Simulation summary

1. TlPbGeCl₅ (space group C2/c): r²SCAN+rVV10 formation energy -1.14 eV/atom
2. V₂B₃ (space group Cmcm): r²SCAN shear modulus 253 GPa, Young's modulus 590 GPa, Poisson ratio 0.17, density 5.42 g/cm³, hydrostatic bulk modulus 292 GPa, universal anisotropy index 0.08